{"formula": "boron adatom on molybdenum (211)", "xc": "RPBE", "remark": "the same calculation in r2SCAN+rVV10 missed its lab check on barriers; the saddle lies beneath the surface", "hopping diffusion barrier E_hop along the next-easiest direction after the easiest [eV]": 1.685}
{"formula": "a single Co adatom on Ir(110)", "xc": "r2SCAN+rVV10", "remark": "this method missed its lab check on barriers; the program warned about an electronic state; the slab's magnetism may be an artefact", "hopping diffusion barrier E_hop along the next-easiest direction after the easiest [eV]": 1.392}